compound & symmetry & method & remark & theoretical electronic band gap [eV] & experimental value \\
\hline
FeTe & Cmc2$_{1}$ & hybrid DFT (HSE06) & - & 2.1 & - \\
Mg$_{3}$Ru(SO$_{4}$)$_{4}$ & Cmcm & hybrid DFT (HSE06) & - & 3.7 & - \\
LiB$_{6}$N$_{4}$ & P$\bar{3}$m1 & hybrid DFT (HSE06) & - & 0.0 & - \\
ordered CdTe$_{0.5}$S$_{0.5}$ & I$\bar{4}$2d & hybrid DFT (HSE06) & - & 1.6 & - \\
SrLaSbS$_{4}$ & Pnma & hybrid DFT (HSE06) & - & 2.0 & - \\
TaW$_{2}$MoTcO$_{15}$ & P2$_{1}$ & hybrid DFT (HSE06) & - & 1.8 & - \\
La5Mo2O12 & C2 & r2SCAN+U & - & 1.4 & - \\
Sr$_{3}$AlSb$_{3}$ & Cmce & hybrid DFT (HSE06) & - & 1.0 & band gap 0.7 eV \\
SbOF$_{3}$ & P2$_{1}$/m & hybrid DFT (HSE06) & - & 5.1 & - \\
Bi2Se3 & P321 & hybrid DFT (HSE06) & - & 0.9 & Bi2Se3 (tetradymite, R-3m): band gap 0.27 eV (298 K) \\
rock-salt MgSe & Fm-3m & an optimally tuned hybrid with spin-orbit coupling & - & 3.2 & MgSe (zinc blende, F-43m): band gap 4.05 eV (300 K) \\
Be$_{3}$B$_{7}$N$_{7}$Te$_{3}$ & P$\bar{1}$ & G0W0 with spin-orbit coupling & - & 2.9 & - \\
Ag4SnGe3P4H12I8Br4 & P1 & hybrid DFT (HSE06) & - & 2.4 & - \\
LaHfSbO$_{6}$ & P312 & DFT (r2SCAN) & - & 4.1 & - \\
pyrochlore La$_{2}$Hf$_{2}$O$_{7}$ & - & DFT-PBEsol & - & 4.2 & La2Hf2O7 (pyrochlore, Fd-3m): optical gap 5.55 eV (film, indirect, annealed at 950 C, transmittance Tauc plot) \\
SrNdAlGeO$_{6}$ & P4$_{2}$/m & hybrid DFT (HSE06) & 4f levels left out & 5.4 & - \\
Ba$_{24}$Ir(BO$_{3}$)$_{8}$P$_{7}$ & P3m1 & hybrid DFT (HSE06) & - & 1.9 & - \\
In8W7Se14S8 & R3 & hybrid DFT (HSE06) & - & 1.0 & - \\
CsIn4As3Se2 & P-4m2 & r2SCAN+rVV10 & - & 0.6 & - \\
MgZn$_{3}$TeS$_{3}$ & Cmc2$_{1}$ & r2SCAN+rVV10 & - & 2.5 & - \\
RbAc6P5Te2 & P63/mmc & hybrid DFT (HSE06) & - & 0.8 & - \\
famatinite In$_{0.25}$Ga$_{0.75}$As & - & G0W0 with spin-orbit coupling & - & 1.0 & In0.25Ga0.75As (alloy, F-43m): band gap 1.18 eV (film, strained on GaAs, optical measurement) \\
BeF$_{2}$ & Cmcm & hybrid DFT (HSE06) & - & 10.2 & - \\
Ca15Mg6Sb4As2S12 & C2/m & hybrid DFT (HSE06) & - & 1.6 & - \\